Computed values

compound	space group	system	functional	typical W–W NN distance [Å]	typical shortest W–Rh distance for each W atom [Å]	typical Rh–Rh NN distance [Å]
Rh	Fm-3m, no. 225	random distribution of W on the Rh sublattice, defect-to-lattice-site ratio 5.8:100	PBEsol	3.46	2.62	2.65